Computed values

Within r²SCAN, Np2Pt2In in P4/mbm, #127 is found to have a DOS at the Fermi level of 0.69 per eV per atom.
Within r²SCAN, Ca3C3Se in P1, #1 is found to have a second-order elastic constant C45 of 1.1 GPa, a second-order elastic constant C46 of -3.3 GPa and a second-order elastic constant C56 of -8.7 GPa.